gaseous Ta(NtBu)(NH2)2, name: diamido(tert-butylimido)tantalum by B2GP-PLYP-D3(BJ)//ωB97X-D3(BJ) (remark: not checked against measurements) -> vertical ionization energy 6.69 eV, adiabatic ionization energy 6.14 eV, vertical electron affinity 0.52 eV, adiabatic electron affinity 0.60 eV, anion vertical detachment energy 0.57 eV
gaseous SiH, name: silylidyne radical by r²SCAN-D4//ωB97X-D3(BJ) (remark: not checked against measurements) -> vertical ionization energy 8.20 eV, vertical electron affinity 1.45 eV, anion vertical detachment energy 1.45 eV
gaseous Ti(NH2), name: amidotitanium by ωB97M-V//ωB97X-D3(BJ) (remark: not checked against measurements) -> vertical ionization energy 6.18 eV, adiabatic ionization energy 6.16 eV, vertical electron affinity 0.68 eV, adiabatic electron affinity 0.73 eV, anion vertical detachment energy 0.73 eV
gaseous SnH2Br, name: bromodihydridotin by PBE0-D3(BJ)//ωB97X-D3(BJ) (remark: not checked against measurements) -> vertical ionization energy 8.57 eV, adiabatic ionization energy 7.73 eV, vertical electron affinity 1.83 eV, adiabatic electron affinity 2.54 eV, anion vertical detachment energy 2.97 eV
gaseous BaI2, name: barium diiodide by r²SCAN-D4//ωB97X-D3(BJ) (remark: not checked against measurements) -> vertical ionization energy 8.13 eV, adiabatic ionization energy (the cation is rearranged) 7.70 eV, adiabatic electron affinity 1.18 eV
gaseous V(CF3)Cl3, name: trichloro(trifluoromethyl)vanadium by PBE0-D3(BJ)//ωB97X-D3(BJ) (remark: not checked against measurements) -> vertical ionization energy 9.66 eV, adiabatic ionization energy 9.37 eV, vertical electron affinity 3.51 eV, adiabatic electron affinity 4.03 eV, anion vertical detachment energy 4.51 eV
gaseous Zr(SiMe3)Cl3, name: trichloro(trimethylsilyl)zirconium by ωB97M-V//ωB97X-D3(BJ) (remark: not checked against measurements) -> vertical ionization energy 8.55 eV, adiabatic ionization energy 7.90 eV, vertical electron affinity 1.11 eV, adiabatic electron affinity 1.62 eV, anion vertical detachment energy 2.04 eV
gaseous GeHI, name: iodogermylene by B2GP-PLYP-D3(BJ)//ωB97X-D3(BJ) -> vertical ionization energy 8.96 eV
gaseous NiCl(OH), name: chloro(hydroxo)nickel by PBE0-D3(BJ)//ωB97X-D3(BJ) (remark: not checked against measurements) -> vertical ionization energy 10.63 eV, adiabatic ionization energy 10.60 eV, vertical electron affinity 1.94 eV, adiabatic electron affinity 2.14 eV, anion vertical detachment energy 2.35 eV
gaseous Hf(NCO), name: (isocyanato)hafnium by B2GP-PLYP-D3(BJ)//ωB97X-D3(BJ) (remark: not checked against measurements) -> vertical ionization energy 6.93 eV, adiabatic ionization energy 6.70 eV, vertical electron affinity 0.41 eV, adiabatic electron affinity 0.46 eV, anion vertical detachment energy 0.66 eV
gaseous ReO2Br, name: bromodioxorhenium by CCSD(T)//ωB97X-D3(BJ) (remark: not checked against measurements) -> vertical ionization energy 9.70 eV, adiabatic ionization energy 9.62 eV, vertical electron affinity 2.15 eV, adiabatic electron affinity 2.45 eV, anion vertical detachment energy 2.63 eV
gaseous Si(OtBu)3, name: tris(tert-butoxo)silicon by PBE0-D3(BJ)//ωB97X-D3(BJ) (remark: not checked against measurements) -> vertical ionization energy 6.89 eV, adiabatic ionization energy 5.42 eV, vertical electron affinity 0.14 eV, adiabatic electron affinity 1.15 eV, anion vertical detachment energy 1.98 eV
gaseous NFBr, name: bromofluoronitrogen by PBE0-D3(BJ)//ωB97X-D3(BJ) (remark: not checked against measurements) -> vertical ionization energy 10.75 eV, adiabatic ionization energy 10.48 eV, vertical electron affinity 1.16 eV, adiabatic electron affinity (the anion is in loosely held pieces) 1.87 eV, anion vertical detachment energy (the anion is in loosely held pieces) 3.30 eV
gaseous SiCpF, name: (cyclopentadienyl)fluorosilicon by r²SCAN-D4//ωB97X-D3(BJ) (remark: not checked against measurements) -> vertical ionization energy 8.85 eV, adiabatic ionization energy 8.00 eV
gaseous W(OMe), name: methoxotungsten by ωB97M-V//ωB97X-D3(BJ) (remark: not checked against measurements; a ground state's spin is unsure) -> vertical ionization energy 7.25 eV, adiabatic ionization energy 7.18 eV, vertical electron affinity 0.54 eV, adiabatic electron affinity 0.74 eV
gaseous ZrF4(AsH3), name: (arsine)tetrafluorozirconium by PBE0-D3(BJ)//ωB97X-D3(BJ) (remark: not checked against measurements) -> vertical ionization energy 11.26 eV, adiabatic ionization energy (the cation is in loosely held pieces) 9.51 eV, adiabatic electron affinity 0.49 eV, anion vertical detachment energy 1.46 eV
gaseous In(OAc)3, name: tris(acetato)indium by B2GP-PLYP-D3(BJ)//ωB97X-D3(BJ) (remark: not checked against measurements) -> vertical ionization energy 10.83 eV, adiabatic ionization energy (the cation is rearranged) 9.68 eV, adiabatic electron affinity 0.90 eV, anion vertical detachment energy 3.01 eV
gaseous Si2H5, name: disilanyl radical by B2GP-PLYP-D3(BJ)//ωB97X-D3(BJ) (remark: not checked against measurements) -> vertical ionization energy 8.26 eV, vertical electron affinity 1.07 eV, adiabatic electron affinity 1.68 eV, anion vertical detachment energy 2.34 eV
gaseous As(vinyl)3, name: trivinylarsine by r²SCAN-D4//ωB97X-D3(BJ) (remark: not checked against measurements) -> vertical ionization energy 8.39 eV, adiabatic ionization energy 7.64 eV
gaseous InF3(OMe2), name: (dimethyl ether)trifluoroindium by ωB97M-V//ωB97X-D3(BJ) (remark: not checked against measurements) -> vertical ionization energy 12.04 eV, adiabatic ionization energy (the cation is in loosely held pieces) 10.40 eV, vertical electron affinity 0.14 eV, adiabatic electron affinity (the anion is in loosely held pieces) 1.58 eV, anion vertical detachment energy (the anion is in loosely held pieces) 3.84 eV
gaseous Y(SiH3)Cl2, name: dichloro(silyl)yttrium by PBE0-D3(BJ)//ωB97X-D3(BJ) (remark: not checked against measurements) -> vertical ionization energy 8.84 eV, adiabatic ionization energy 8.03 eV, vertical electron affinity 1.48 eV, adiabatic electron affinity 1.61 eV, anion vertical detachment energy 1.73 eV
gaseous MoO2Cl(OEt), name: chloro(ethoxo)dioxomolybdenum by CCSD(T)//ωB97X-D3(BJ) (remark: not checked against measurements) -> vertical ionization energy 11.31 eV, vertical electron affinity 0.81 eV, adiabatic electron affinity 1.88 eV, anion vertical detachment energy 2.50 eV
gaseous SbI2, name: antimony diiodide by r²SCAN-D4//ωB97X-D3(BJ) (remark: not checked against measurements) -> vertical ionization energy 7.71 eV, adiabatic ionization energy 7.78 eV
gaseous Mo(NMe2), name: (dimethylamido)molybdenum by r²SCAN-D4//ωB97X-D3(BJ) (remark: not checked against measurements) -> vertical ionization energy 6.10 eV, adiabatic ionization energy 6.07 eV, vertical electron affinity 0.35 eV, adiabatic electron affinity 0.40 eV, anion vertical detachment energy 0.40 eV